DFT results

compound; case; theory; remark; binding energy versus interstitial H 5.0 Å into amorphous InGaZnO₄, positive if bound, p-type limit with EF at the a-InGaZnO₄ VBM [eV]; Eb(H) referenced to H interstitial 5.0 Å inside a-InGaZnO₄, bound > 0, EF = EC of a-InGaZnO₄ [eV]
V_O + H near the interface of a-SiO₂ on a-InGaZnO₄ (model 2); distance from interface 1 into the amorphous InGaZnO₄: 1.2 Å; HSE06 hybrid DFT; "one site in one model; the defect moves or rebonds away from this site; a nearby site is lower; a lower structure may be missing; the passivant doesn't stay bonded at the defect; an unsure charge correction; its depth differs with its charge; not checked against measurements"; 0.88; 0.88